Computed values

SrPt2In3 [Cmcm], (110) surface, 20.2 Å film | SG4 (remark: doubtful: it includes the strain energy of another functional's geometry) | surface energy γ: 0.91 J m⁻²
HfZr2Cr2N5 [C2/m], (010) surface, 8.9 Å film | r2SCAN meta-GGA | surface energy γ: 1.22 J m⁻²
MoIr$_{2}$ [I4$_{1}$/amd], (001) slab, film thickness 5.8 Å | r²SCAN+SOC (remark: doubtful: it includes the strain energy of another functional's geometry) | surface energy γ: 3.61 J m⁻²
Sc$_{5}$ZrN$_{6}$ [C2/m], (010) slab, film thickness 14.3 Å | HSE06 hybrid DFT (remark: doubtful: it includes the strain energy of another functional's geometry) | surface energy γ: 2.92 J m⁻²
Mg$_{5}$In$_{6}$Ga [Immm], (001) slab, film thickness 20.2 Å | MACE-MPA-0 (machine-learned potential) | surface energy γ: 0.50 J m⁻²
MgHfZn [P4/nmm], (100) surface, 6.4 Å film | BEEF-vdW | surface energy γ: 1.38 J m⁻²
ScGa [Cmcm], (100) surface, 7.9 Å film | PET-MAD-S 1.6 (machine-learned potential) | surface energy γ: 1.66 J m⁻²
SrAg$_{2}$Te$_{2}$ [P-3m1], (10-11) slab, film thickness 3.5 Å | PET-OMat-S (machine-learned potential) | surface energy γ: 0.24 J m⁻²
BaPtAl2 [R3m], (11-20) surface, 4.4 Å film | DFT (PBEsol) | surface energy γ: 0.99 J m⁻²
CuInTe$_{2}$ (copper indium telluride) [Pmn2$_{1}$], (100) slab, film thickness 8.8 Å | DFT-LDA (remark: doubtful: it includes the strain energy of another functional's geometry) | surface energy γ: 0.40 J m⁻²
SrTa$_{2}$O$_{6}$ (strontium metatantalate) [P-31m], (11-20) slab, film thickness 10.6 Å | r2SCAN meta-GGA | surface energy γ: 1.01 J m⁻²
SrZn [Pnma], (001) slab, film thickness 12.4 Å | optB88-vdW (remark: doubtful: it includes the strain energy of another functional's geometry) | surface energy γ: 0.60 J m⁻²
YScCr$_{2}$O$_{8}$ [I-4m2], (100) slab, film thickness 6.9 Å | DFT (PBEsol) | surface energy γ: 0.50 J m⁻²
LaBi$_{3}$ [I4/mmm], (100) slab, film thickness 7.1 Å | r2SCAN meta-GGA | surface energy γ: 0.59 J m⁻²
Pt$_{4}$Si [P4/nmm], (100) slab, film thickness 7.9 Å | HSE06 hybrid DFT (remark: doubtful: it includes the strain energy of another functional's geometry) | surface energy γ: 1.80 J m⁻²
SrTeO$_{4}$ (strontium tellurate) [P2/c], (010) slab, film thickness 6.0 Å | DFT (PBEsol) | surface energy γ: 0.44 J m⁻²
TiTa$_{2}$Ge$_{6}$ [C222], (001) slab, film thickness 20.2 Å | SOGGA (remark: doubtful: it includes the strain energy of another functional's geometry) | surface energy γ: 2.32 J m⁻²
La$_{3}$Co [Pnma], (001) slab, film thickness 16.2 Å | r²SCAN+rVV10 | surface energy γ: 1.04 J m⁻²
SnGe7C2 [I-4m2], (100) surface, 3.7 Å film | DFT (PBEsol) | surface energy γ: 0.65 J m⁻²
Zn₄KP₃ [R3̄m, no. 166], (112̄0) slab, 6.0 Å thin film | DFT (PBEsol) | surface energy γ: 0.61 J m⁻²
WGeAs [C2/m], (010) slab, film thickness 8.1 Å | PET-MAD-S 1.6 (machine-learned potential) | surface energy γ: 1.75 J m⁻²
Pt$_{3}$Cu$_{4}$ [R3m], (11-20) slab, film thickness 4.0 Å | PET-OMat-S (machine-learned potential) | surface energy γ: 1.86 J m⁻²
Ti2Cr [I4/mmm], (101) surface, 14.5 Å film | r²SCAN+rVV10 | surface energy γ: 2.73 J m⁻²
Al$_{4}$PAsSb$_{2}$ [P3m1], (11-20) slab, film thickness 10.3 Å | HISS (remark: doubtful: it includes the strain energy of another functional's geometry) | surface energy γ: 0.60 J m⁻²
RbAu$_{2}$PSe$_{4}$ [I222], (010) slab, film thickness 16.0 Å | PET-OMAD-S (machine-learned potential) | surface energy γ: 0.09 J m⁻²
TlTaF$_{6}$ [R-3m], (11-20) slab, film thickness 11.6 Å | MS1 (remark: doubtful: it includes the strain energy of another functional's geometry) | surface energy γ: 0.07 J m⁻²
Rh (rhodium) [R-3m], (0001) slab, film thickness 19.6 Å | DFT (PBEsol) | surface energy γ: 2.33 J m⁻²
Ca$_{3}$InN$_{3}$ [Cmcm], (001) slab, film thickness 10.0 Å | SevenNet-l3i5 (machine-learned potential) | surface energy γ: 0.52 J m⁻²
Ni$_{2}$Se$_{3}$ [R-3c], (10-11) slab, film thickness 10.0 Å | HSE06 hybrid DFT (remark: doubtful: it includes the strain energy of another functional's geometry) | surface energy γ: 0.51 J m⁻²
Sb$_{3}$Te$_{2}$ [R-3m], (10-11) slab, film thickness 10.9 Å | r²SCAN+SOC (remark: doubtful: it includes the strain energy of another functional's geometry) | surface energy γ: 0.25 J m⁻²
BaNiCu$_{2}$ [R3m], (11-20) slab, film thickness 8.3 Å | SevenNet-0 (machine-learned potential) | surface energy γ: 0.79 J m⁻²
Rb$_{4}$BeP$_{2}$ [R-3m], (11-20) slab, film thickness 5.7 Å | r²SCAN+SOC (remark: doubtful: it includes the strain energy of another functional's geometry) | surface energy γ: 0.23 J m⁻²